Task: estimate the HSE06+BSE result for scheelite-type CaMoO4 ([110] axis strained uniaxially by -1.5%).
Answer: binding energy of the lowest direct exciton 1.394 eV, energy of the lowest bright exciton 3.973 eV and refractive index at 589 nm with excitons 2.080
As measured, unstrained CaMoO4 (powellite, tetragonal, I41/a) has a refractive index of 1.974 (at 589 nm).

Q: What does WC give for theta-Al2Cu in I4/mcm, #140?
A: The formation energy is -0.19 eV/atom.
As measured, it has a formation enthalpy of -9.75 kcal/mol (298 K).

Task: estimate the hybrid DFT (HSE06) result for Mn2RhIn in F-43m, #216 (at the lattice parameters of Mn2CoIn).
Answer: lowest optical phonon at the zone centre (negative if imaginary) 114.3 cm⁻¹

Q: What does GFN1-xTB (tight binding) give for Sn2SiGe2 in R3m, #160?
A: The volume is 27.3 Å³/atom.

Task: estimate the hybrid DFT (HSE06) result for VRuCuZn in F-43m, #216 (remark: doubtful).
Answer: formation energy -0.14 eV/atom

Task: estimate the DFT (r2SCAN) result for Hf6Se5S in P-62m, #189.
Answer: density of states within about 0.4 eV of the Fermi level 0.301 states/eV per atom, highest zone-centre vibration of the computed cell 292.4 cm⁻¹ and energy of mixing from HfSe and HfS in the P63/mmc structure 8.705 meV/atom

Task: estimate the DFT (PBEsol) result for CaCoMnGe2 in I-4m2.
Answer: bulk modulus 100 GPa

Q: What does DFT (r2SCAN) give for SrPbSn2O6 in R3, #146?
A: The static dielectric constant is 13.5.

Task: estimate the hybrid DFT (HSE06) result for YLaIrZn in F-43m, #216.
Answer: density of states within about 0.2 eV of the Fermi level 0.487 states/eV per atom, mean Fermi velocity 6.071 10⁵ m/s, shear modulus (Hill average) 26.94 GPa, Young's modulus (Hill average) 73.24 GPa, elastic constant C11 132.5 GPa and elastic constant C12 63.70 GPa

Task: estimate the MS1 result for AgSF6 in Fm-3m, #225.
Answer: density of states within about 0.2 eV of the Fermi level 0.168 states/eV per atom

Task: estimate the PET-OMAD-S (machine-learned potential) result for CuIn3P2Se2 in P-4m2, #115.
Answer: shear modulus (Hill average) 25.45 GPa, Young's modulus (Hill average) 67.17 GPa, elastic constant C11 105.2 GPa, elastic constant C12 31.27 GPa, elastic constant C13 51.33 GPa and elastic constant C33 80.44 GPa

Task: estimate the PET-MAD-S 1.6 (machine-learned potential) result for Y2Se3 in R-3c, #167.
Answer: shear modulus (Hill average) 21.75 GPa, Young's modulus (Hill average) 58.31 GPa, elastic constant C11 89.89 GPa, elastic constant C12 49.83 GPa, elastic constant C13 46.93 GPa and elastic constant C33 82.81 GPa

Q: What does TM give for TiPtIn in P6_3/mmc, #194?
A: The density of states within about 0.2 eV of the Fermi level is 0.663 states/eV per atom.

Q: What does MACE-MPA-0 (machine-learned potential) give for MnCdSe2 in R-3m, #166 (at the lattice parameters of MnHgSe2) (remark: without LO-TO splitting)?
A: The highest zone-center phonon is 259 cm-1.

Task: estimate the PBEsol+D3 result for KAgO2 in C2/m (remark: doubtful: it relaxed to a cell whose proportions differ from the given one's by over 8%).
Answer: lowest optical phonon at the zone centre (negative if imaginary) 114.7 cm⁻¹

Task: estimate the SG4 result for Sc4AlGa3 in Cm, #8 (at 20 GPa).
Answer: volume 16.1 Å³/atom

Task: estimate the DFT (PBEsol) result for GaAl4N2As3 in R3m, #160.
Answer: volume 17.4 Å³/atom

Task: estimate the optB88-vdW result for ε-Cu3Sn in Pmmn, #59 (remark: doubtful: it includes the strain energy of another functional's geometry).
Answer: formation energy 0.14 eV/atom
Measurements on Cu3Sn (Pmmn) find a formation enthalpy of -32.8 kJ/mol (orthorhombic Cu3Ti type).

Q: What does PBEsol+D3(BJ) give for CaBeAsH in P3m1, #156?
A: The volume is 13.5 Å³/atom.

Task: estimate the DFT (r2SCAN) result for W2Cr3Si in Amm2, #38.
Answer: volume 13.0 Å³/atom

Q: What does r²SCAN+D3(BJ) give for VSe2 in R3m, #160 (at 1 GPa)?
A: The change in volume is -2.473 %.

Task: estimate the DFT (PBEsol) result for Ca2Rh3Cd in R-3m, #166.
Answer: density of states within about 0.2 eV of the Fermi level 0.926 states/eV per atom, shear modulus (Hill average) 43.28 GPa, Young's modulus (Hill average) 115.1 GPa, elastic constant C11 178.0 GPa, elastic constant C12 95.02 GPa and elastic constant C13 69.66 GPa

Q: What does DFT (r2SCAN) give for CsInS2 in R-3m, #166 (remark: without LO-TO splitting)?
A: The highest zone-center phonon is 285 cm-1.

Q: What does optB88-vdW give for Li2BeS2 in Ibam, #72?
A: The electron effective mass is 0.85 m_e.

Task: estimate the PET-OMAD-S (machine-learned potential) result for CaScAu2Ga2 in P-3m1 (at 2 GPa).
Answer: lowest optical phonon at the zone centre (negative if imaginary) 66.75 cm⁻¹

Q: What does DFT-LDA give for MgZn4Se5 in I-4m2, #119?
A: The hole mass (harmonic mean over directions) is 0.269 m_e.

Task: estimate the DFT (r2SCAN) result for CsLiSnBr4Cl2 in C2, #5 (-3% biaxial (001) strain at constant perpendicular cell length) (remark: without LO-TO splitting).
Answer: highest zone-center phonon 310 cm-1

Task: estimate the DFT (r2SCAN) result for Hf2CrMn3 in R-3m, #166 ([1-100] axis strained uniaxially by -1.5%) (remark: doubtful; without LO-TO splitting).
Answer: highest zone-center phonon 347 cm-1

Task: estimate the hybrid DFT (HSE06) result for Na2SnTeO6 in R3, #146 ([0001] axis strained uniaxially by +2%).
Answer: calculated band gap 4.44 eV

Task: estimate the DFT (r2SCAN) result for Ti4TaV3Mn2 in Amm2, #38 ([100] axis strained uniaxially by +2%).
Answer: lowest optical phonon at the zone centre (negative if imaginary) 80.50 cm⁻¹

Task: estimate the HISS result for Hg4MgZnSeTe5 in Cm, #8.
Answer: volume 32.2 Å³/atom

Task: estimate the SevenNet-l3i5 (machine-learned potential) result for CaPdF6 in Fm-3m, #225.
Answer: formation energy -2.30 eV/atom